{"formula": "hexagonal Ti2AlN", "sg": "No. 194", "case": "O diffusing interstitially, direction of maximum diffusivity, lying in (001), in 1 bar H2O + 1 bar H2, extrapolated from the dilute limit ignoring compound formation", "xc": "r2SCAN+rVV10 + harmonic transition-state theory on rescaled r2SCAN geometries and vibrations", "remark": "not checked against measurements; one saddle of the network is mostly a move of host atoms, with an assumed prefactor; beyond the dilute limit, so only a formal value", "log10 of the permeability in atoms/(m s) (100 °C)": 18.8, "log10 of the permeability in atoms/(m s) (400 °C)": 19.5, "log10 of the permeability in atoms/(m s) (800 °C)": 20.0}
{"formula": "W", "sg": "Pm-3n", "case": "Br migration by the interstitial mechanism, under 1 bar each of HBr and H2, as if the solution stayed dilute and no compound formed", "xc": "RPBE + harmonic transition-state theory on rescaled r2SCAN geometries and vibrations", "remark": "not checked against measurements; the small cell strains the saddle, raising its energy", "log10 of the permeability in atoms/(m s) (100 °C)": -122.4, "log10 of the permeability in atoms/(m s) (400 °C)": -60.4, "log10 of the permeability in atoms/(m s) (800 °C)": -31.6}
{"formula": "orthorhombic dinickel silicide (Ni2Si)", "sg": "No. 62", "case": "P diffusing interstitially, kick-out configuration with P in place of Si at the energy minimum, transport along the fastest axis [010], 1 bar P2 atmosphere, hypothetical dilute solution with no compound forming", "xc": "PBEsol + harmonic transition-state theory on rescaled r2SCAN geometries and vibrations", "remark": "not checked against measurements; the lowest interstitial has a host atom off its site, which may take a high barrier to reach; in the undisturbed crystal it would dissolve less, bind to vacancies more strongly and perhaps move faster; the small cell strains the saddle, raising its energy; reaching this path from the most stable site may cost more", "log10 of the permeability in atoms/(m s) (100 °C)": -21.8, "log10 of the permeability in atoms/(m s) (400 °C)": -4.3, "log10 of the permeability in atoms/(m s) (800 °C)": 4.0}
{"formula": "cubic rhodium aluminide (RhAl)", "sg": "No. 221", "case": "I diffusing interstitially, exposed to HI and H2 at 1 bar each, extrapolated from infinite dilution, ignoring compound formation", "xc": "r2SCAN+rVV10 + harmonic transition-state theory on rescaled r2SCAN geometries and vibrations", "remark": "not checked against measurements; the small cell strains the interstitial, raising its energy; the small cell strains the saddle, raising its energy", "log10 of the permeability in atoms/(m s) (100 °C)": -163.3, "log10 of the permeability in atoms/(m s) (400 °C)": -83.1, "log10 of the permeability in atoms/(m s) (800 °C)": -45.8}
{"formula": "Ti2N", "sg": "P42/mnm", "case": "He migration by the interstitial mechanism, in the fastest direction, along [001], under 1 bar of He, as if the solution stayed dilute and no compound formed", "xc": "r2SCAN+rVV10 + harmonic transition-state theory on rescaled r2SCAN geometries and vibrations", "remark": "not checked against measurements; in at least one functional the barrier is too small to resolve; rough, as the barrier is comparable to kT", "log10 of the permeability in atoms/(m s) (100 °C)": -26.7, "log10 of the permeability in atoms/(m s) (400 °C)": -7.6, "log10 of the permeability in atoms/(m s) (800 °C)": 1.2}
{"formula": "hexagonal niobium diboride (NbB2)", "sg": "No. 191", "case": "F diffusing interstitially, (001) in-plane, fastest direction overall, F2 gas at 1 bar, extrapolated from infinite dilution assuming no compound forms", "xc": "RPBE + harmonic transition-state theory on rescaled r2SCAN geometries and vibrations", "remark": "not checked against measurements; the real crystal is probably full of vacancies, unlike this ideal one", "log10 of the permeability in atoms/(m s) (100 °C)": -39.7, "log10 of the permeability in atoms/(m s) (400 °C)": -14.2, "log10 of the permeability in atoms/(m s) (800 °C)": -2.3}
{"formula": "hexagonal tungsten carbide (WC)", "sg": "No. 187", "case": "Br diffusing interstitially, Br replacing C at rest, the C atom expelled, fastest in-plane direction of (001), 1 bar HBr + 1 bar H2, ideal dilute solution, no compound phase", "xc": "PBEsol + harmonic transition-state theory on rescaled r2SCAN geometries and vibrations", "remark": "not checked against measurements; the small cell strains the interstitial, raising its energy; the small cell strains the saddle, raising its energy; one saddle of the network is mostly a move of host atoms, with an assumed prefactor; a lower path may have been missed", "log10 of the permeability in atoms/(m s) (100 °C)": -210.6, "log10 of the permeability in atoms/(m s) (400 °C)": -109.3, "log10 of the permeability in atoms/(m s) (800 °C)": -62.3}
{"formula": "cubic tantalum carbide (TaC)", "sg": "No. 225", "case": "I diffusing interstitially, resting configuration: I substitutes for C and expels it, in 1 bar HI + 1 bar H2, ideal dilute solution without compound formation", "xc": "r2SCAN + harmonic transition-state theory", "remark": "not checked against measurements; the small cell strains the interstitial, raising its energy; the small cell strains the saddle, raising its energy; a lower path may have been missed", "log10 of the permeability in atoms/(m s) (100 °C)": -248.6, "log10 of the permeability in atoms/(m s) (400 °C)": -130.3, "log10 of the permeability in atoms/(m s) (800 °C)": -75.4}